crystal; symmetry; case; theory; result
Ti2VC3; P63/mmc; -; DFT (PBEsol); bulk modulus 287 GPa
tetragonal ScHf₂ZrN₄; P4/mmm, #123; (111) slab; DFT (r2SCAN); surface energy 2.02 J/m2
tetragonal CaRuSi₃; I4mm, #107; -; DFT (r2SCAN); "shear modulus 27.7 GPa; Young's modulus 76.8 GPa"
rhombohedral Mg₂Be₂TiN₄; R3̄m, #166; -; DFT (r2SCAN); formation energy -1.37 eV/atom